Calculated properties

gas-phase reaction SnMeF3 → SnMeF2 + F / a collision-limit estimate on PBE0-D3(BJ) (remark: not checked against measurements) / common logarithm of an upper bound on the high-pressure-limit rate constant in s⁻¹ at 200 °C: -33.2 / common logarithm of an upper bound on the high-pressure-limit rate constant in s⁻¹ at 300 °C: -24.3 / common logarithm of an upper bound on the high-pressure-limit rate constant in s⁻¹ at 400 °C: -18.1
the gas-phase reaction GaMe2(O2CH) → GaMe2 + O2CH / a collision-limit estimate on ωB97M(2)//PBE0-D3(BJ) (remark: not checked against measurements) / common logarithm of an upper bound on the high-pressure-limit rate constant in s⁻¹ at 200 °C: -35.5 / common logarithm of an upper bound on the high-pressure-limit rate constant in s⁻¹ at 300 °C: -25.9 / common logarithm of an upper bound on the high-pressure-limit rate constant in s⁻¹ at 400 °C: -19.2